Calculated properties

DFT-r2SCAN run on ordered Mg0.25Zn0.75Te (space group P3m1) finished: volumetric mass density = 5.086 g cm⁻³, average nearest-neighbor distance = 2.664 Å, lattice parameter a = 4.372 Å, c-axis lattice parameter = 14.42 Å, average Te-site bond length (4 nearest neighbors) = 2.687 Å
DFT-r2SCAN run on CdGa4Bi4Te (space group R3m) finished: cell volume per atom = 32.7 Å³/atom